Simulation summary

RPBE run on As–As bonded As dangling bond with two further Ga back-bonds, close to the Al2O3-on-As-terminated GaAs(001) interface, 1.2 Å into the GaAs from interface 1, the upper As-terminated (001) face of GaAs against Al2O3, total charge 0, reaction: among the atoms of As• + HCl, a step that breaks Cl-H and forms As-H (remark: one path at one site in one model; not checked against measurements) finished: reaction energy (final less initial state) = -1.51 eV